With DFT (r2SCAN), we obtain for cubic rubidium cadmium chloride a density of 3.57 g/cm³, an energy above competing phases of 18 meV/atom and a cohesive energy of 2.89 eV/atom.